Calculated properties

an extra O atom in amorphous Cu50Ta50, mean over cells; r2SCAN on a learned potential's geometries (remark: a learned potential made the glass); average hopping distance along the lowest-barrier endless path: 1.5 Å
excess hydrogen atom in a-Ru37Ta37N26, mean over cells; r2SCAN on a learned potential's geometries (remark: a learned potential made the glass); average hopping distance along the lowest-barrier endless path: 1.4 Å